Computed values

compound, symmetry, system, functional, remark, substitution energy [eV]
Ni2Cu3Al3, P-62m, "Ga substituting for Al, 1 in 9", DFT (LDA), doubtful: it includes the strain energy of another functional's geometry, 0.41